First-principles data

GeMo2Si [Amm2] was studied in r²SCAN, where its bulk resistivity at room temperature equals 27 μΩ cm.